According to PET-OMat-S+D3(BJ) (machine-learned potential), AlAs₃Ga₄N₂ [C2] has a transverse speed of sound in a polycrystal of 3.311 km/s and an elastic Debye temperature of 423.5 K. At the PBEsol level, SrZn2P2 [P-3m1] (at 6 GPa) shows a volume of 18.5 Å³/atom. According to HSE06, Ga₃NSb₂ [F222] has a volume of 21.9 Å³/atom. At the HSE06+D3(BJ) level, MoS₃SeTi [P3m1] (uniaxial strain ε = +0.75% along [11-20]) shows a calculated band gap of 0.00 eV. According to LDA, Ga₂ScSrZn₂ [P-3m1] has a formation energy of -0.52 eV/atom. According to TM, C₃IN [P2₁/m] (under 6 GPa pressure) has a calculated smallest direct gap of 2.608 eV. At the r2SCAN+D3(BJ) level, Se₄Sn₂Te₂Zr [P3m1] (ε_biax = -0.75% in the (0001) plane) shows a volume of 27.7 Å³/atom. At the r2SCAN+D3(BJ)-ATM level, CLiLuO₆Si [R3] shows a formation energy of -2.55 eV/atom. According to r2SCAN, zinc silicate phase III (shear strain of +4.5% between the [001] and [010] directions) (remark: without LO-TO splitting) has a highest zone-center phonon frequency of 1026 cm-1. According to LDA, CFe₂Ga₂Y [P4/mmm] (ε_biax = -3% in the (001) plane) has a density of states within about 0.2 eV of the Fermi level of 0.568 states/eV per atom, an energy relative to the unstrained cell of 34.63 meV/atom and a mean in-plane stress, positive in tension of -15.09 GPa. According to vdW-DF2, VWAl [Cmcm] has a volume of 15.4 Å³/atom. According to r2SCAN, MnP₄Ru [P2/m] (in the unit cell of MnRuAs₄) has a net magnetic moment of 0.40 μB/atom.